First-principles data

formula  symmetry  case  method  result
RhCo  P2/m  (001) slab, slab thickness = 6.3 Å  GGA-PBEsol  calculated band gap Eg 0.00 eV
Al₇P₆Sb  R3  Si substitutional on P (site 2 of 2), 1 out of 24  HSE  calculated widest DOS gap near the Fermi level EF 1.542 eV; calculated highest occupied to lowest unoccupied eigenvalue gap 0.000 eV
TaMo₃C₂N₂  P6̄m2  P substitutional on C, 1 out of 8  HSE  energy of substitution 0.03 eV
KB₂TaO₆  Pmn2₁  neutral K monovacancy, periodic cell with 40 atoms  TASK  cell spin magnetic moment 1 μB; highest spin moment of any atom 0.135 μB
Ba₂Ag₃GaAl₄  P4̄m2  -  r2SCAN+SOC  electronic density of states near the Fermi level (within about 0.4 eV) 0.531 states/eV per atom
SrSi2-type BaSi₂  -  Ta substitutional on Ba, 25% Ta-doped  r²SCAN  calculated highest occupied to lowest unoccupied eigenvalue gap 0.000 eV
Cd₂InVAs₄  I4̄  W substitutional on vanadium, 1 out of 4  GGA-PBEsol  electronic density of states near the Fermi level (within about 0.4 eV) 0.284 states/eV per atom
TiAuZn2  -  (110) film, about 9 Å thick, with Cd for the outermost Zn  r²SCAN  electronic density of states near the Fermi level (within about 0.2 eV) 0.519 states/eV per atom
HfZr₅N₅  C2/m  (100) slab, slab thickness = 4.8 Å  GGA-PBEsol  vacuum work function 3.06 eV
NbCo₂Te₃  P2₁/m  two-dimensional structure, 2-layer slab  HSEsol  net magnetic moment μ 0.49 Bohr magnetons per atom
NaLiTe  Pnma  (001) slab, slab thickness = 8.3 Å  vdW-DF2  electron affinity χ 1.86 eV
ZnCdIn₂Ga₂Se₄Te₄  C2  -  GGA-PBEsol  volume 29.2 Å³/atom
Sr₂Zn₂Sb₂O  P6₃/mmc  neutral Sr antisite on the Zn site, supercell size: 42 atoms, reference: pure elements  r2SCAN+D3(BJ)  formation energy E_f 0.52 eV
alpha-PbO  P4/nmm  As substitutional on Pb, 1 out of 16  r2SCAN+rVV10  lattice constant c 4.893 Å; ⟨dNN⟩ (dopant site, 4-fold coordination) 2.039 Å; volume change per atom -2.877 %
Sn4S6SeTe  P3m1  Sb substituting for Sn (site 4 of 4), 1 in 16  r2SCAN+D3(BJ)-ATM  electronic density of states near the Fermi level (within about 0.4 eV) 0.144 states/eV per atom
CrAsTe  P2₁3  -  GGA-PBEsol  net magnetic moment μ 1.00 Bohr magnetons per atom